Computed values

At the LDA level, wz-ZnO:Li,Al with 25% Li and 25% Al as percentages of all cation sites (zero stress, one Zn₂₄Li₁₂Al₁₂O₄₈ special quasirandom structure (SQS)) (remark: not checked against measurements) shows a c-axis longitudinal acoustic velocity with piezoelectric stiffening of 6.81 km s⁻¹.

According to PBEsol, wurtzite AlN with Zn on 25% of the cation sites and Hf on 25% of the cation sites (stress-free, one quasi-random Al24Zn12Hf12N48 cell) has a c-axis longitudinal acoustic velocity with piezoelectric stiffening of 6.20 km s⁻¹.

At the PBEsol level, wurtzite AlN alloyed with Ga at 8.33% of the cation sites (zero stress, one Al₄₄Ga₄N₄₈ special quasirandom structure (SQS)) shows a c-axis longitudinal acoustic velocity with piezoelectric stiffening of 10.47 km s⁻¹.

At the r2SCAN level, wurtzite AlN with Gd on 16.7% of the cation sites ((0001) film at +3% biaxial strain, one quasi-random Al40Gd8N48 cell) (remark: not checked against measurements) shows a c-axis longitudinal acoustic velocity with piezoelectric stiffening of 8.21 km s⁻¹.

At the LDA level, wurtzite GaN alloyed with In at 8.33% of the cation sites (zero stress, one Ga₄₄In₄N₄₈ special quasirandom structure (SQS)) (remark: not checked against measurements) shows a c-axis longitudinal acoustic velocity with piezoelectric stiffening of 7.86 km s⁻¹.

According to r2SCAN+rVV10, O-substituted wurtzite Al₀.₆₇Sc₀.₃₃N (anion-site fraction 6.25%) with compensating cation vacancies (cation-site fraction 2.08%) (zero stress, one Al₃₁Sc₁₆N₄₅O₃ special quasirandom structure (SQS)) has a c-axis longitudinal acoustic velocity with piezoelectric stiffening of 8.71 km s⁻¹.

At the LDA level, wz-ZnO:Mg (50 at.% of cations) with Mg in unbroken [0001] columns (fully relaxed Zn₂₄Mg₂₄O₄₈ supercell) (remark: not checked against measurements) shows a c-axis longitudinal acoustic velocity with piezoelectric stiffening of 7.10 km s⁻¹.

At the r2SCAN+rVV10 level, hexagonal wurtzite Al₀.₇₅Sc₀.₂₅N with 8.33% anion-site As doping (zero stress, one Al₃₆Sc₁₂N₄₄As₄ special quasirandom structure (SQS)) shows a c-axis longitudinal acoustic velocity with piezoelectric stiffening of 8.97 km s⁻¹.

At the r2SCAN level, wz-GaN:Zn,Ta with 8.33% Zn and 4.17% Ta as percentages of all cation sites (zero stress, one Ga₄₂Zn₄Ta₂N₄₈ special quasirandom structure (SQS)) (remark: not checked against measurements) shows a c-axis longitudinal acoustic velocity with piezoelectric stiffening of 7.67 km s⁻¹.

According to r2SCAN, wurtzite AlN with substitutional Be on 12.5% of cations, charge-compensated by N vacancies on 4.17% of the N sublattice (zero stress, one Al₄₂Be₆N₄₆ special quasirandom structure (SQS)) has a c-axis longitudinal acoustic velocity with piezoelectric stiffening of 10.91 km s⁻¹.

At the r2SCAN level, AlN (wurtzite, compensated vacancies, cation sites 2.08% vacant, N sites 2.08% vacant) (fully relaxed Al₄₇N₄₇ supercell) shows a c-axis longitudinal acoustic velocity with piezoelectric stiffening of 10.76 km s⁻¹.

According to r2SCAN, wurtzite ZnO alloyed with Be at 16.7% of the cation sites (zero stress, one Zn₄₀Be₈O₄₈ special quasirandom structure (SQS)) (remark: not checked against measurements) has a c-axis longitudinal acoustic velocity with piezoelectric stiffening of 6.84 km s⁻¹.

According to r2SCAN, wurtzite Al₀.₇₅Sc₀.₂₅N alloyed with Ga at 8.33% of the cation sites (zero stress, one Al₃₂Sc₁₂Ga₄N₄₈ special quasirandom structure (SQS)) has a c-axis longitudinal acoustic velocity with piezoelectric stiffening of 9.09 km s⁻¹.

At the r2SCAN level, wz-GaN:Zn,Ti with 12.5% Zn and 12.5% Ti as percentages of all cation sites (zero stress, one Ga₃₆Zn₆Ti₆N₄₈ special quasirandom structure (SQS)) (remark: not checked against measurements) shows a c-axis longitudinal acoustic velocity with piezoelectric stiffening of 7.63 km s⁻¹.

According to PBEsol, wz-AlN:Zn,Zr with 16.7% Zn and 16.7% Zr as percentages of all cation sites ((0001) thin film under -3% biaxial strain, one quasirandom Al₃₂Zn₈Zr₈N₄₈ supercell) (remark: not checked against measurements) has a c-axis longitudinal acoustic velocity with piezoelectric stiffening of 8.73 km s⁻¹.

According to r2SCAN, wurtzite ZnO alloyed with Ca at 8.33% of the cation sites ((0001) thin film under -1% biaxial strain, one quasirandom Zn₄₄Ca₄O₄₈ supercell) (remark: not checked against measurements) has a c-axis longitudinal acoustic velocity with piezoelectric stiffening of 6.42 km s⁻¹.